PET-OMat-S (machine-learned potential) gives LiMnRhO$_{4}$ in #74 (+2% uniaxial strain along [100]) an elastic strain energy of 2.175 meV per atom and a longitudinal stress in uniaxial tension (+) or compression (−) of 3.166 GPa.
PET-OMAD-S (machine-learned potential) predicts that GeSc$_{2}$Se$_{2}$Te$_{2}$ in #44 (-2.4% uniaxial strain along [001]) has an elastic strain energy of 6.448 meV per atom and a longitudinal stress in uniaxial tension (+) or compression (−) of -3.497 GPa.
PET-OMAD-S (machine-learned potential) gives HfWO$_{5}$ in #6 (+2.25% uniaxial strain along [100], other dimensions held) an elastic strain energy of 5.051 meV per atom and a longitudinal stress in uniaxial tension (+) or compression (−) of 4.810 GPa.
PBE+D3(BJ) predicts that TiSnSe4 in P3m1 (+2% biaxial strain in the (0001) plane, other dimensions held) has an elastic strain energy of 6.448 meV per atom and an avg. in-plane stress (+ = tension) of 2.307 GPa.
PET-OMAD-S (machine-learned potential) predicts that Pb$_{2}$HfSnO$_{6}$ in #25 (+1.6% uniaxial strain along [100]) has an elastic strain energy of 2.204 meV per atom and a longitudinal stress in uniaxial tension (+) or compression (−) of 3.173 GPa.
SevenNet-0 (machine-learned potential) predicts that manganese(II) tungstate in P2/c, no. 13 (under biaxial strain of +1.5% in the (100) plane) has an elastic strain energy of 2.937 meV per atom and an avg. in-plane stress (+ = tension) of 2.551 GPa.
MACE-MPA-0 (machine-learned potential) predicts that Ti$_{7}$IrSi$_{8}$ in #6 (+1% biaxial strain in the (001) plane) has an elastic strain energy of 1.921 meV per atom and an avg. in-plane stress (+ = tension) of 2.118 GPa.
SevenNet-l3i5 (machine-learned potential) gives Rh$_{6}$B$_{2}$Sn$_{5}$ in #189 (-0.8% uniaxial strain along [11-20]) an elastic strain energy of 0.356 meV per atom and a longitudinal stress in uniaxial tension (+) or compression (−) of -0.858 GPa.
GFN1-xTB (tight binding) predicts that SiGe in R3m (+1.6% biaxial strain in the (0001) plane) has an elastic strain energy of 5.517 meV per atom and an avg. in-plane stress (+ = tension) of 2.329 GPa.
PET-MAD-S 1.6+D3(BJ) (machine-learned potential) predicts that BiSbSeTe$_{2}$ in #8 (+1% biaxial strain in the (001) plane) has an elastic strain energy of 0.832 meV per atom and an avg. in-plane stress (+ = tension) of 0.400 GPa.
r2SCAN predicts that Na$_{6}$S$_{5}$O in #157 (-1.5% biaxial strain in the (0001) plane) has an elastic strain energy of 2.032 meV per atom and an avg. in-plane stress (+ = tension) of -1.067 GPa.
PBE predicts that ordered Ba$_{0.5}$Ca$_{0.5}$Al$_{3.5}$Ga$_{0.5}$ in #3 (-2% biaxial strain in the (010) plane) has an elastic strain energy of 6.024 meV per atom and an avg. in-plane stress (+ = tension) of -2.174 GPa.
CHGNet 0.3.0 (machine-learned potential) predicts that ordered Al$_{0.5}$Ga$_{0.5}$VSe$_{4}$ in #5 (+0.75% biaxial strain in the (001) plane) has an elastic strain energy of 0.156 meV per atom and an avg. in-plane stress (+ = tension) of 0.113 GPa.
MACE-MPA-0 (machine-learned potential) gives ordered In$_{0.25}$Al$_{0.75}$Sb in #25 (-1.5% biaxial strain in the (100) plane) an elastic strain energy of 4.104 meV per atom and an avg. in-plane stress (+ = tension) of -1.416 GPa.
PET-OMAD-S (machine-learned potential) gives Mg$_{4}$HfSiO$_{8}$ in #12 (+1% uniaxial strain along [010]) an elastic strain energy of 0.542 meV per atom and a longitudinal stress in uniaxial tension (+) or compression (−) of 1.613 GPa.
LDA predicts that ordered Ga$_{0.5}$Al$_{0.5}$P in #115 (+1% biaxial strain in the (001) plane) has an elastic strain energy of 1.701 meV per atom and an avg. in-plane stress (+ = tension) of 1.339 GPa.
PW91 gives fluorite-type CoSi$_{2}$ (-3% uniaxial strain along [111]) (remark: doubtful) an elastic strain energy of 9.604 meV per atom.
PBEsol predicts that SiC3 in R3m (+1.5% biaxial strain in the (0001) plane) has an elastic strain energy of 7.254 meV per atom and an avg. in-plane stress (+ = tension) of 9.466 GPa.
PBE gives Cd$_{4}$PTe$_{2}$Br in #25 (+0.8% uniaxial strain along [100]) an elastic strain energy of 0.279 meV per atom and a longitudinal stress in uniaxial tension (+) or compression (−) of 0.341 GPa.
PET-OMat-S (machine-learned potential) gives ferroselite (FeSe$_{2}$) (+1.2% uniaxial strain along [010]) an elastic strain energy of 1.883 meV per atom and a longitudinal stress in uniaxial tension (+) or compression (−) of 2.995 GPa.
r2SCAN predicts that W$_{3}$C in #62 (-2.4% biaxial strain in the (010) plane) (remark: doubtful) has an elastic strain energy of 29.12 meV per atom.
SevenNet-0 (machine-learned potential) predicts that Ni2GeSi in P21/m (-2% biaxial strain in the (001) plane) has an elastic strain energy of 4.566 meV per atom and an avg. in-plane stress (+ = tension) of -2.844 GPa.
r2SCAN predicts that hexagonal BaTiO$_{3}$ in #194 (-2% uniaxial strain along [1-100]) has an elastic strain energy of 4.076 meV per atom and a longitudinal stress in uniaxial tension (+) or compression (−) of -4.988 GPa.
PET-OMat-S (machine-learned potential) gives Fe$_{2}$Co$_{3}$Pt$_{3}$ in #115 (+3% shear strain between [001] and [100]) an elastic strain energy of 5.256 meV per atom and a shear stress σ$_{s}$ of 4.407 GPa.
PET-MAD-S 1.6 (machine-learned potential) gives SnSi5C2Ge4 in Cm (+0.8% uniaxial strain along [100]) an elastic strain energy of 0.454 meV per atom and a longitudinal stress in uniaxial tension (+) or compression (−) of 1.010 GPa.
PET-MAD-S 1.6 (machine-learned potential) gives ordered PbSe$_{0.75}$Te$_{0.25}$ in #12 (+0.75% biaxial strain in the (100) plane) an elastic strain energy of 0.581 meV per atom and an avg. in-plane stress (+ = tension) of 0.385 GPa.
WC gives LiInHf2O6 in R3 (+2% uniaxial strain along [0001], other dimensions held) an elastic strain energy of 2.652 meV per atom and a longitudinal stress in uniaxial tension (+) or compression (−) of 3.421 GPa.
LDA gives Se in #152 (+1% biaxial strain in the (0001) plane) an elastic strain energy of 0.476 meV per atom and an avg. in-plane stress (+ = tension) of 0.417 GPa.
PET-OMat-S (machine-learned potential) gives ordered GaAs$_{0.8}$Sb$_{0.2}$ in #8 (+3% uniaxial strain along [010]) an elastic strain energy of 6.137 meV per atom and a longitudinal stress in uniaxial tension (+) or compression (−) of 2.566 GPa.
r²SCAN+D3(BJ) predicts that ordered Mo$_{0.75}$W$_{0.25}$S$_{2}$ in #44 (-1% biaxial strain in the (010) plane) has an elastic strain energy of 3.567 meV per atom and an avg. in-plane stress (+ = tension) of -3.074 GPa.
EAM (force field) predicts that Cu2CoAl in P-3m1 (+1.5% uniaxial strain along [0001]) has an elastic strain energy of 1.175 meV per atom and a longitudinal stress in uniaxial tension (+) or compression (−) of 1.956 GPa.
LDA gives In in #220 (-3% biaxial strain in the (001) plane, other dimensions held) an elastic strain energy of 16.56 meV per atom and an avg. in-plane stress (+ = tension) of -3.668 GPa.